First-principles data

* Ca(OH)2 [P21/c], (11-1) surface: r2SCAN surface energy 0.49 J/m² [experiment: Ca(OH)2 (P-3m1): mean surface energy 1.18 J/m² (heat of solution)]